First-principles data

Ta2W5Mo (space group Pbam), neutral Ta vacancy, 32-atom cell / PBEsol / density of states within about 0.4 eV of the Fermi level 0.569 states/eV per atom
Ni<sub>4</sub>PtCo<sub>2</sub>Fe (space group P4/mmm, #123) / r2SCAN / density of states within about 0.4 eV of the Fermi level 0.725 states/eV per atom / spin polarisation near the Fermi level -63.02 % / largest spin moment on one atom 3.150 μB
V5RuGe2 (space group P-4m2), Pd substituting for Ru, 1 in 4 / HISS / density of states within about 0.4 eV of the Fermi level 0.418 states/eV per atom
Al<sub>3</sub>FeRu<sub>4</sub> (space group P4/mmm, #123) / r2SCAN / density of states within about 0.4 eV of the Fermi level 0.593 states/eV per atom / largest spin moment on one atom 2.748 μB
Sc<sub>4</sub>PSeS<sub>2</sub> (space group Imma, #74) / optB88-vdW / density of states within about 0.4 eV of the Fermi level 0.491 states/eV per atom
RuFeBe<sub>2</sub>Si<sub>2</sub> (space group Amm2, #38) / PBEsol (remark: doubtful: it relaxed to a cell whose proportions differ from the given one's by over 8%) / density of states within about 0.4 eV of the Fermi level 0.142 states/eV per atom / energy of mixing from BeRuSi and BeFeSi in the I4mm structure 30.66 meV/atom
ZnNiY<sub>2</sub> (space group Fm-3m, #225), Pt substitutional on Ni (PtNi), 1 in 8 / HSE12s / density of states within about 0.4 eV of the Fermi level 0.557 states/eV per atom
Pt3Cu (space group Cmmm), neutral Cu vacancy, 32-atom cell / r2SCAN / density of states within about 0.4 eV of the Fermi level 0.917 states/eV per atom